Formula; Case; Functional; Integrated spin density summed over all Hf sites [electrons]; Integrated spin density summed over all O sites [electrons]; Integrated spin density summed over all Os sites [electrons]
baddeleyite-type HfO2; Os substituting for Hf, q = -1, S = 1/2, approximately C1 symmetry; PBEsol on HSE06 geometries; 0.02; 0.21; 0.77